rhombohedral LaAlO3 in R-3c, vacancy of Al next to a vacancy of O, in its lowest form at each charge by DFT-r2SCAN (remark: rough, as the host's stress is far from linear; not checked against measurements) => rate of change with pressure of E_T − E_V for the (-2/-3) level 12 meV/GPa, rate of change with pressure of E_C − E_T for the (-2/-3) level -18 meV/GPa
low quartz (SiO2), point defect K_{i}, in its lowest form at each charge by DD-r2SCAN (remark: a doubtful state; depends on the cell's size; not checked against measurements) => rate of change with pressure of E_T − E_V for the (+1/-1) level 88 meV/GPa, rate of change with pressure of E_C − E_T for the (+1/-1) level 41 meV/GPa